Calculated properties

When LiOH (space group P4/nmm) (+1% biaxial strain in the (001) plane) is calculated with PBE+D3(BJ), the strain normal to the (001) plane is -1.187 %.